Calculated properties

At the transition-state theory on rev-vdW-DF2//r²SCAN+rVV10 level, the reaction CH3O3S* + H2 → MeSO3H + H* at a full inhibitor layer of methanesulfonic acid (bound by MeSO3H + OH* → CH3SO3* + H2O; 3.4 per nm²) on a-SiO₂ with a surface OH coverage of 4.1 per nm² (1.45 nm² supercell, gas pressure 10 Pa) (remark: r2SCAN+rVV10 missed its lab check on layers' densities and losses; one patch of a glass that a learned potential made; the slab has a lower form) shows an Arrhenius activation energy of the reaction from the adsorbed state at 250 °C of 1.73 eV, a log10(k/s⁻¹) from the adsorbed state at 250 °C of -6.7, a log10 of the reverse rate constant in s⁻¹ at 250 °C of 1.5, an Arrhenius desorption energy E_des of the gaseous product, T = 250 °C of 0.58 eV, a log10(k_des/s⁻¹) of the gaseous product at 250 °C of 11.2 and a log10 of the reaction probability at 250 °C of -19.4.
At the LAK on r²SCAN geometries level, an O vacancy (charge +1; the missing O was bonded to 3 In and 1 Ga; nearest metals In at 2.1 Å, In at 2.3 Å, Ga at 2.3 Å, In at 2.5 Å and Ga at 3.4 Å) in amorphous InGaZnO₄ (remark: not checked against measurements; a learned potential made the glass; it may ionize in a larger cell; this form is never the stable one in HSE06) shows a square root of the second central moment of the full EPR spectrum due to In, Ga and H hyperfine interactions of 174.0 mT, an rms width of the whole ESR spectrum from In, Ga and H hyperfine coupling with the dominant nucleus omitted of 105.2 mT and a PR_spin (fraction of cell, ≈170 atoms) of 0.175.
According to r2SCAN meta-GGA, a substitutional Be atom (BeSi) in silicon (Si) (charge -2, Td symmetry, atom: the defect's Be, with 4 Si as neighbours) has an Einstein frequency along the stiffest axis (all other atoms fixed) of 542 cm^-1, a ν̃_E (intermediate-stiffness axis, all other atoms fixed) of 541 cm^-1 and a single-atom vibrational frequency in the softest direction with all other atoms frozen of 531 cm^-1.
According to HSE06 hybrid DFT, Mo at an interstitial site (Moᵢ) in baddeleyite-type hafnium oxide (charge +3, spin 1/2, about C1 symmetry, nucleus: O with 1 Mo at 2.04 Å and 4 Hf at 2.13 to 2.50 Å, 2.04 Å from the atom with the most spin) has a ¹⁷O isotropic hyperfine coupling constant of -4.75 MHz, a ¹⁷O anisotropic hfi parameter (A∥ − a)/2 of -6.03 MHz, a ¹⁷O CQ of -2.91 MHz, an asymmetry parameter η of 0.84, a Voronoi spin population of the atom of 0.041 electrons and a s contribution to the site's PAW-sphere spin magnetisation of 0.001 electrons.
According to optB88-vdW//rev-vdW-DF2, on Ru(0001), the step Ru(cyclo-C(CHCH₃)CHCHCHCH)(a) → Ru(a) + cyclo-C(CHCH₃)CHCHCHCH(a) (remark: the same calculation in rev-vdW-DF2 missed its lab check; the barrier may be too low, as DFT didn't follow the whole path) has an energy barrier for the surface reaction from the adsorbed initial state of 0.43 eV.